(2×1) Si(100) with one bromine atom chemisorbed on each atom of the surface dimers, etch step (*Si)2(*SiBr)SiBr + NH3(g) → (*Si)2(*SiBr)Si(NH2) + HBr(g) (NH3 replacing Br), 1.18 nm² cell / HSE06-D3(BJ)//r2SCAN+rVV10 (remark: its k-points omit Γ, so the gap may be too wide) / computed gap between the highest occupied and lowest unoccupied levels of the thin slab before reaction, including surface states: 1.93 eV / highest occupied level of the slab relative to the vacuum level before reaction: -6.26 eV / energy of the lowest unoccupied state of the initial slab, referenced to vacuum: -4.33 eV / computed electronic band gap of the thin slab model at the end of the step, including surface states, with any evolved gas removed: 1.95 eV / E$_{HOMO}$ − E$_{vac}$ of the slab (after the step, any gaseous product desorbed): -6.10 eV / E$_{LUMO}$ of the reacted slab (E$_{vac}$ = 0, any gas product removed): -4.15 eV